Q: What does r2SCAN meta-GGA give for Co12Pt17 (space group I-43m)?
A: The energy of formation is -0.08 eV/atom.

Task: estimate the r2SCAN meta-GGA result for Mo3O16SbSn3V (space group P2_1/m).
Answer: energy of formation -1.93 eV/atom

Q: What does r2SCAN meta-GGA give for NiPb (space group P4/nmm)?
A: The energy of formation is 0.08 eV/atom.

Q: What does r2SCAN meta-GGA give for NiTl3 (space group P4_2/mnm)?
A: The energy of formation is 0.18 eV/atom.

Task: estimate the r2SCAN meta-GGA result for S5Ta9 (space group Aem2).
Answer: energy of formation -0.76 eV/atom

Task: estimate the r2SCAN meta-GGA result for ordered Ta0.5Nb0.5Al (space group I4/mmm).
Answer: energy of formation -0.31 eV/atom

Task: estimate the r2SCAN+rVV10 result for K2N4Zn (space group I4/m).
Answer: energy of formation -0.09 eV/atom

Q: What does r2SCAN meta-GGA give for Hf3In2N4 (space group P-3m1)?
A: The energy of formation is -1.29 eV/atom.

Q: What does r2SCAN meta-GGA give for Ca6HgSn2Te9 (space group P-31m)?
A: The energy of formation is -1.29 eV/atom.

Task: estimate the r2SCAN+rVV10 result for Ag2HgSe4Si (space group I-4).
Answer: energy of formation -0.30 eV/atom

Task: estimate the r2SCAN+rVV10 result for CsAgHfTe3 (space group P21/m).
Answer: energy of formation -0.93 eV/atom

Q: What does r2SCAN meta-GGA give for Ti6C5Sb (space group P-3m1)?
A: The energy of formation is -0.89 eV/atom.

Q: What does r2SCAN+rVV10 give for Hf3N6Sc2 (space group R-3m)?
A: The energy of formation is -1.86 eV/atom.

Q: What does r2SCAN meta-GGA give for AsB4P3 (space group Pmn2_1)?
A: The energy of formation is -0.37 eV/atom.

Task: estimate the r2SCAN+rVV10 result for Mn2Te4Zr (space group P2_1/m).
Answer: energy of formation -0.72 eV/atom

Task: estimate the r2SCAN+rVV10 result for SrBi2O4 (space group Pnma).
Answer: energy of formation -1.89 eV/atom